Simulation summary

crystal & space group & system & theory & remark & result \\
\hline
CaZn$_{2}$ & P6$_{3}$/mmc & neutral V$_\text{Zn}$ defect (12-fold site), 36-atom supercell & vdW-DF3-opt1 & - & mean density of states in a window of roughly ±0.4 eV centred on E$_{F}$ 0.487 states/eV per atom \\
Ba$_{2}$LaO$_{6}$Ru & P$\bar{1}$ & Si$_\text{Ru}$ defect, sublattice concentration 1/4 & DFT-PBEsol & not the ground state & net spin magnetization integrated over the cell 8 μ_B; largest on-site spin moment 1.460 μ_B \\